First-principles data

compound & case & theory & remark & result \\
\hline
a shorted capacitor of wurtzite Al0.67Sc0.33N (0001) between Ti-ended TiN(111) electrodes & 8 cation planes thick, ordered alloy with zigzag chains of the rarer cation, rock-salt TiN strained to fit the film, single domain, with Al in place of the metal of the electrode's first plane at its top interface, polarized toward the top interface, at the interface that the polarization points toward & r²SCAN+rVV10 & not checked against measurements; the electrode is strained by up to 5.6% & number of film–electrode Al–Al contacts per unit area 3.6 per nm²; min. Al–Al contact length, film to electrode 2.74 angstrom; average length of contacts between film Al and electrode Al atoms 2.74 angstrom; areal number density of film Sc to electrode Al contacts 10.9 per nm²; minimum distance between Sc in the film and Al in the electrode 3.08 angstrom; interatomic distance averaged over Sc(film)···Al(electrode) contacts 3.09 angstrom \\
amorphous-phase AlOF & ligand transfer F* + Ga(CH3)3 → CH3* + GaF(CH3)2, which hands CH3 to a top Al atom (originally bonded to 4 F and 2 O), A = 1.39 nm² per surface cell & RPBE//r²SCAN+rVV10 & not checked against measurements; one site of one small amorphous model; the ligand ends on another atom; the starting site has a lower form & reaction energy from the separated reactants to the separated products 0.89 eV; desorption energy (E$_{des}$) of the gas-phase product -0.11 eV \\